At the r2SCAN+rVV10 level, LaPdSb in P63/mmc shows a calculated E_gap of 0.0 eV. At the HSE06 level, Na2SrGeSb2(PO4)6 in R3 shows a calculated E_gap of 4.2 eV. At the HSE06 level, HgZn3Ge4I16 in Pm shows a calculated E_gap of 2.6 eV. According to r2SCAN, Sr2NiO4 in Pbam has a calculated E_gap of 0.6 eV. At the HSE06 level, Ca2Sb2O7 in Fd-3m shows a calculated E_gap of 1.4 eV. Experimentally, Ca2Sb2O7 (weberite, Imma) has a band gap of 3.9 eV. At the HSE06 level, MgHfF6 in Fm-3m shows a calculated E_gap of 9.7 eV. At the HSE06 level, In2(CN2)3 in Im-3 shows a calculated E_gap of 3.8 eV. At the r2SCAN+rVV10 level, CsSe4S5 in P-1 shows a calculated E_gap of 1.0 eV. According to HSE06, Ac2MgO4 in I4/mmm has a calculated E_gap of 3.9 eV. At the r2SCAN level, CuInZrSeS2 in Cmcm shows a calculated E_gap of 0.7 eV. At the r2SCAN+rVV10 level, La2BiN in P4/nmm shows a calculated E_gap of 0.0 eV. According to r2SCAN+U+rVV10, Li3Ni3TaO7 in R3 has a calculated E_gap of 3.8 eV. According to HSE06, Cd4Te2SeS in I-42m has a calculated E_gap of 1.4 eV. At the HSE06 level, Cs2LiGe3As in R3m shows a calculated E_gap of 1.8 eV. At the r2SCAN level, Ca2Cd15Al2Si6O32 in P-1 shows a calculated E_gap of 2.1 eV. According to HSE06, Sr7V4O17 in R-3m has a calculated E_gap of 5.0 eV.